Computed values

Calculations on B on Si's site at the Frank partial of interstitial type in Si (space group Fd-3m) (Burgers vector 1/3⟨111⟩, line along ⟨110⟩, fault plane (111), core structure: 5/7 ring, with every atom fourfold, one defect per 15.4 Å of line) with r2SCAN (remark: this method missed its lab check; may be wrong, to judge by measurements) yield a binding energy to the dislocation in charge state -1 (positive = attractive) of 0.71 eV.